Formula & Case & Theory & Remark & Share of the assigned vibration in the band [%] \\
\hline
α-cristobalite SiO2(101) surface with 4.9 single silanol groups per nm² & band of the umbrella of SiH3 bonded to O (mixed with the Si-O stretch of O bonded to Hf and Si; one mode per cell) at the reacting site after the step Hf-O-H* + SiH3(NiPr2) → Hf-O-SiH3* + HNiPr2 (earlier: HfCl4 binds at O-H and loses Cl as HCl, then H2O replaces the grafted group's Cl with OH, releasing HCl (three times)), lateral cell size 1.6 nm² & r²SCAN+rVV10 & the product may have lower forms & 66 \\